At the r²SCAN+SOC level, Nb$_{8}$Sn (space group I4/mmm) shows an average volume per atom of 18 A^3/atom.
According to r²SCAN, Sr4Ca2SnGeTe8 (space group C2/m) has an average volume per atom of 35 A^3/atom.
According to SevenNet-l3i5 (machine-learned potential), In$_{4}$GaAsSb$_{4}$ (space group I$\bar{4}$m2) has an average volume per atom of 34 A^3/atom.
According to GGA-PBEsol, RhPtCoAl$_{3}$ (space group P4mm) has an average volume per atom of 13 A^3/atom.
According to GGA-PBEsol, LaCrOSe$_{2}$ (space group C2/m) has an average volume per atom of 18 A^3/atom.
At the r²SCAN level, Sn$_{2}$Ge$_{2}$TeSe$_{3}$ (space group Cm) shows an average volume per atom of 27 A^3/atom.
At the GGA-PBEsol level, La$_{4}$Co$_{2}$Zn$_{3}$ (space group P2/m) shows an average volume per atom of 22 A^3/atom.
At the optPBE-vdW level, BaLaO$_{2}$I (space group I4mm) shows an average volume per atom of 26 A^3/atom.